{"compound": "h-BN", "space_group": "P63/mmc", "system": "B on N's site next to N on B's site, at the measured lattice, charge -1, spin 1/2, about C1 symmetry, nucleus: B with 2 N at 1.44 to 1.49 Å and 1 B at 1.60 Å, with the most spin", "method": "HSE", "remark": "this charge is never the stable one; in a test radical the isotropic part was over 25% off the all-electron value", "principal ¹¹B hyperfine coupling constant of smallest magnitude [MHz]": -17.1, "¹¹B principal hyperfine component A2 (intermediate in magnitude) [MHz]": -19.3, "largest-magnitude principal value of the ¹¹B hyperfine tensor [MHz]": 39.8, "core-polarization correction to the ¹¹B Fermi-contact hyperfine coupling [MHz]": -26.0}